Calculated properties

[r2SCAN] K4SmZn3 [P-3m1, no. 164]: enthalpy of formation = -0.15 eV per atom
[r²SCAN+rVV10] Tl3InCl6 [P21/c]: enthalpy of formation = -1.33 eV per atom
[HSE06] NaYSe2 [R-3m]: enthalpy of formation = -1.93 eV per atom
[r2SCAN] BaMn4As3 [P4/mmm, no. 123]: enthalpy of formation = -0.72 eV per atom
[r²SCAN+U] Cs2MnF4 [I4/mmm, no. 139]: enthalpy of formation = -3.00 eV per atom
[PBE+D3] CuBr [R3m, no. 160]: enthalpy of formation = -0.09 eV per atom; vs expt.: CuBr (sphalerite, F-43m): formation enthalpy = -104.6 kJ/mol
[PBE] CsCdP [P4/nmm, no. 129]: enthalpy of formation = -0.35 eV per atom
[r2SCAN] LiCo7 [Im-3m]: enthalpy of formation = 0.03 eV per atom
[r2SCAN] NbTc3 [P6_3/mmc, no. 194]: enthalpy of formation = 0.10 eV per atom
[r2SCAN] Sc2Ni2Ge [I4/mmm]: enthalpy of formation = -0.33 eV per atom
[r2SCAN] BaHg2Zn2 [I4/mmm, no. 139]: enthalpy of formation = -0.33 eV per atom
[PBE] Cs5Tl4I9 [I4/mmm, no. 139]: enthalpy of formation = -1.12 eV per atom